Simulation summary

r2SCAN run on EuRhSi3 in I4mm, (100) surface, 4.2 Å film finished: density of states within about 0.2 eV of the Fermi energy = 0.915 states/eV per atom, spin polarization around the Fermi energy = 61.11 %, largest local spin magnetic moment μ_spin = 6.457 μB
rev-vdW-DF2 run on TaNb4Ge3 in I4/mcm, (100) surface, 10.1 Å film finished: density of states within about 0.2 eV of the Fermi energy = 0.839 states/eV per atom
r2SCAN run on (110) tetragonal HfPt₂Au surface in P4/mmm, d_slab = 9.7 Å finished: density of states within about 0.2 eV of the Fermi energy = 0.379 states/eV per atom
HSE12s run on (100) tetragonal Ti₂TaNi₂Al₅ surface in P4/mbm, d_slab = 4.3 Å finished: density of states within about 0.2 eV of the Fermi energy = 0.474 states/eV per atom
HSE12s run on (110) cubic ZrCu₂Zn surface in Fm3̄m, d_slab = 4.3 Å (remark: doubtful) finished: density of states within about 0.2 eV of the Fermi energy = 0.423 states/eV per atom
optB88-vdW run on (112̄0) trigonal NbTi₂SiC₄ surface in P3m1, d_slab = 4.9 Å finished: density of states within about 0.2 eV of the Fermi energy = 0.237 states/eV per atom
HSEsol run on (101̄0) hexagonal Co₂Pd surface in P6̄2m, d_slab = 11.7 Å (remark: doubtful: the cells may be in different spin or electronic states, so their differences needn't come from the stated change) finished: density of states within about 0.2 eV of the Fermi energy = 0.215 states/eV per atom, spin polarization around the Fermi energy = -2.01 %, largest local spin magnetic moment μ_spin = 2.279 μB
HSE06 run on tetragonal LaRhNiGa₂ in P4/nmm finished: density of states within about 0.2 eV of the Fermi energy = 0.408 states/eV per atom
MS0 run on monoclinic VSnS₂Se₂ in P2/m finished: density of states within about 0.2 eV of the Fermi energy = 0.578 states/eV per atom, spin polarization around the Fermi energy = 57.99 %, largest local spin magnetic moment μ_spin = 1.419 μB
r2SCAN run on BaNi2Ga2 in I4/mmm finished: density of states within about 0.2 eV of the Fermi energy = 0.610 states/eV per atom
optB88-vdW run on (100) tetragonal LaPdSb₂ surface in P4/nmm, d_slab = 4.5 Å (remark: doubtful) finished: density of states within about 0.2 eV of the Fermi energy = 0.581 states/eV per atom
PBEsol run on GdCu, (110) film, roughly 12 Å in thickness, outermost Cu sites occupied by Ag finished: density of states within about 0.2 eV of the Fermi energy = 1.147 states/eV per atom, spin polarization around the Fermi energy = -11.83 %, largest local spin magnetic moment μ_spin = 7.027 μB
PBEsol+SOC run on Fe₄Zn₃, (001) film, slab thickness ca. 10 Å, Miller indices {100} referred to the underlying cubic lattice finished: density of states within about 0.2 eV of the Fermi energy = 0.814 states/eV per atom, largest local spin magnetic moment μ_spin = 2.189 μB, highest atom-resolved orbital moment mL in absolute value = 0.051 μB
PBEsol run on (010) monoclinic RaN₂ surface in C2/c, d_slab = 8.9 Å finished: density of states within about 0.2 eV of the Fermi energy = 0.558 states/eV per atom
LDA run on Zr2In in P63/mmc finished: density of states within about 0.2 eV of the Fermi energy = 1.126 states/eV per atom
HSE06 run on (010) monoclinic LaAu₃Ge surface in Cm, d_slab = 9.7 Å finished: density of states within about 0.2 eV of the Fermi energy = 0.313 states/eV per atom
HISS run on (100) tetragonal BaLaAu₄ surface in I4̄m2, d_slab = 4.2 Å finished: density of states within about 0.2 eV of the Fermi energy = 0.494 states/eV per atom
BEEF-vdW run on (010) monoclinic La₃Co₂Ge₄ surface in C2/m, d_slab = 4.2 Å finished: density of states within about 0.2 eV of the Fermi energy = 0.747 states/eV per atom
r2SCAN+D3(BJ) run on monoclinic PtInF₆ in C2/m (remark: doubtful: the average over energy may be far from the value at the Fermi level itself, and can even change the other way) finished: density of states within about 0.2 eV of the Fermi energy = 0.629 states/eV per atom
WC run on (100) tetragonal Ta₄Co₅ surface in I4/mmm, d_slab = 4.0 Å finished: density of states within about 0.2 eV of the Fermi energy = 1.186 states/eV per atom, spin polarization around the Fermi energy = -47.43 %, largest local spin magnetic moment μ_spin = 1.360 μB
r2SCAN run on HfTiTaPd in P4mm finished: density of states within about 0.2 eV of the Fermi energy = 0.846 states/eV per atom, average vF = 4.078 10⁵ m/s
GAM run on (110) tetragonal InAl₅ surface in P4/mmm, d_slab = 8.3 Å (remark: doubtful) finished: density of states within about 0.2 eV of the Fermi energy = 0.395 states/eV per atom
r2SCAN run on tetragonal HfTi₃P₂ in I4mm finished: density of states within about 0.2 eV of the Fermi energy = 0.502 states/eV per atom
HSE06 run on Ta₃Pt₄, (110) film, roughly 7 Å in thickness, outermost Ta sites occupied by Ti finished: density of states within about 0.2 eV of the Fermi energy = 0.331 states/eV per atom
PBEsol+SOC run on (110) rock-salt americium phosphide surface, d_slab = 11.9 Å finished: density of states within about 0.2 eV of the Fermi energy = 1.859 states/eV per atom, largest local spin magnetic moment μ_spin = 5.950 μB, highest atom-resolved orbital moment mL in absolute value = 1.200 μB
HSE06 run on ZrNi2Al5 in I4/mmm finished: density of states within about 0.2 eV of the Fermi energy = 0.235 states/eV per atom
PBEsol run on V2Au in C2/m, (001) surface, 17.7 Å film finished: density of states within about 0.2 eV of the Fermi energy = 1.079 states/eV per atom
rVV10 run on monoclinic V₂CrS₆ in C2/m, sheet, layer number N = 1 finished: density of states within about 0.2 eV of the Fermi energy = 0.495 states/eV per atom, spin polarization around the Fermi energy = -44.38 %, largest local spin magnetic moment μ_spin = 2.051 μB
r2SCAN run on (001) monoclinic vanadium tetraphosphide surface in C2/m, d_slab = 4.9 Å finished: density of states within about 0.2 eV of the Fermi energy = 0.767 states/eV per atom
PBEsol run on Ca4Ga2N in I41/amd, (101) surface, 9.3 Å film finished: density of states within about 0.2 eV of the Fermi energy = 0.387 states/eV per atom
HSE06 run on (110) tetragonal Ta₄W₅Mo surface in P4/mmm, d_slab = 4.5 Å finished: density of states within about 0.2 eV of the Fermi energy = 0.992 states/eV per atom
r2SCAN run on (010) monoclinic IrIn surface in C2/m, d_slab = 6.7 Å finished: density of states within about 0.2 eV of the Fermi energy = 0.702 states/eV per atom